Ag2TeO3 [P21/c] by DFT-r2SCAN → me* 1.10 m₀
VSbS3 [Pnma] by r2SCAN+rVV10 → electron effective mass along [010] 2.0 m₀, effective mass of electrons along the crystallographic c axis 2.3 m₀, me*[100] 2.9 m₀
RbPtSi [Cmce] by DFT-r2SCAN → N(EF) 0.23 per eV per atom
TbH2Br [R-3m] by DFT-HSE06 (remark: 4f levels left out) → calculated minimum direct band gap 2.69 eV